Compound  Case  Functional  Remark  Result
a-Si2N2O  Y substituting for Si, site-averaged, EF at VBM, referenced to hcp Y and elemental Si  r2SCAN  the same calculation in HSE06 failed its lab check in oxides; a learned potential made the glass  ΔEf (charge state 0) 1.32 eV; ΔEf (charge state -1) 1.72 eV
a-Ga2O3  N interstitial, mean of the individual site values, EF at the valence band top, Δμ = 0 relative to the N2 molecule  HSE06  this method failed its lab check; a learned potential made the glass  ΔEf (charge state +1) 1.54 eV; ΔEf (charge state 0) 3.80 eV; ΔEf (charge state -1) 6.59 eV; ΔEf (charge state -2) 9.77 eV; ΔEf (charge state -3) 12.39 eV
amorphous Y2O3  interstitial O, mean over sites, Fermi level at the valence band's top, against O2 molecules  HSE06  this method failed its lab check; a learned potential made the glass  ΔEf (charge state 0) 0.13 eV; ΔEf (charge state -1) 2.23 eV; ΔEf (charge state -2) 3.46 eV
amorphous SnO2  interstitial Mg, mean over sites, Fermi level at the valence band's top, against hcp Mg  r2SCAN  the same calculation in HSE06 failed its lab check; a learned potential made the glass  ΔEf (charge state +2) -6.36 eV